{"compound": "ordered Rb0.8K0.2H", "space_group": "R-3m, No. 166", "system": "-1% biaxial strain in the (0001) plane", "method": "PET-OMat-S (machine-learned potential)", "energy relative to the unstrained cell [meV/atom]": 0.429, "mean in-plane stress, positive in tension [GPa]": -0.262}
{"compound": "WIn6O12", "space_group": "R-3, No. 148", "system": "+3% biaxial strain in the (0001) plane", "method": "PBEsol", "energy relative to the unstrained cell [meV/atom]": 15.84, "mean in-plane stress, positive in tension [GPa]": 6.511}
{"compound": "In6Ir", "space_group": "P4/mmm, No. 123", "system": "-3% biaxial strain in the (001) plane", "method": "PBEsol", "remark": "doubtful", "energy relative to the unstrained cell [meV/atom]": 8.206}
{"compound": "ordered Cd0.75Zn0.25Se", "space_group": "Amm2, No. 38", "system": "+2.4% shear strain between [010] and [100]", "method": "PBEsol", "energy relative to the unstrained cell [meV/atom]": 0.495, "shear stress [GPa]": 0.248}
{"compound": "indium mononitride", "space_group": "F-43m, No. 216", "system": "+0.8% biaxial strain in the (001) plane", "method": "GFN1-xTB (tight binding)", "energy relative to the unstrained cell [meV/atom]": 0.739, "mean in-plane stress, positive in tension [GPa]": 0.836}
{"compound": "Sr2N2Cl", "space_group": "C2/c", "system": "-2% biaxial strain in the (001) plane", "method": "MACE-MPA-0 (machine-learned potential)", "energy relative to the unstrained cell [meV/atom]": 5.008, "mean in-plane stress, positive in tension [GPa]": -2.030}
{"compound": "Al2InNAs2", "space_group": "I-4m2, No. 119", "system": "+3% biaxial strain in the (001) plane, other dimensions held", "method": "MS2", "energy relative to the unstrained cell [meV/atom]": 21.94, "mean in-plane stress, positive in tension [GPa]": 5.892}
{"compound": "Ga2NAs", "space_group": "P-4m2, No. 115", "system": "+3% shear strain between [110] and [001]", "method": "PBEsol", "energy relative to the unstrained cell [meV/atom]": 3.019, "shear stress [GPa]": 1.976}
{"compound": "Sn3Rh4Nb4Sb", "space_group": "P-43m, No. 215", "system": "+1% biaxial strain in the (111) plane, other dimensions held", "method": "PET-OMat-S (machine-learned potential)", "energy relative to the unstrained cell [meV/atom]": 4.481, "mean in-plane stress, positive in tension [GPa]": 3.450}
{"compound": "Cd2ZnMgTe4", "space_group": "Cm, No. 8", "system": "+3% biaxial strain in the (010) plane", "method": "PET-MAD-S 1.6 (machine-learned potential)", "energy relative to the unstrained cell [meV/atom]": 12.90, "mean in-plane stress, positive in tension [GPa]": 2.056}
{"compound": "AlGaTe3", "space_group": "Cc", "system": "+2% biaxial strain in the (100) plane, other dimensions held", "method": "PBEsol", "energy relative to the unstrained cell [meV/atom]": 4.670, "mean in-plane stress, positive in tension [GPa]": 1.106}
{"compound": "ZnCd2BeTe4", "space_group": "R3m, No. 160", "system": "+2% biaxial strain in the (0001) plane", "method": "r2SCAN", "energy relative to the unstrained cell [meV/atom]": 5.979, "mean in-plane stress, positive in tension [GPa]": 1.536}
{"compound": "CeScSi", "space_group": "I4/mmm", "system": "-2% biaxial strain in the (001) plane", "method": "SevenNet-0 (machine-learned potential)", "energy relative to the unstrained cell [meV/atom]": 6.392, "mean in-plane stress, positive in tension [GPa]": -2.184}
{"compound": "anticotunnite dilithium oxide", "system": "-0.8% uniaxial strain along [100]", "method": "r2SCAN", "energy relative to the unstrained cell [meV/atom]": 0.475, "uniaxial stress, positive in tension [GPa]": -1.618}
{"compound": "Ca2SF2", "space_group": "P-3m1", "system": "+4.5% shear strain between [0001] and [1-100]", "method": "vdW-DF2", "energy relative to the unstrained cell [meV/atom]": 5.239, "shear stress [GPa]": 2.027}
{"compound": "stannite-type SnHgCu2S4", "system": "-0.8% uniaxial strain along [100]", "method": "r2SCAN", "energy relative to the unstrained cell [meV/atom]": 0.176, "uniaxial stress, positive in tension [GPa]": -0.325}